crystal  space group  method  net spin moment [μ_B/atom]
TlIn<sub>2</sub>Bi  P4/mmm  r2SCAN  0.00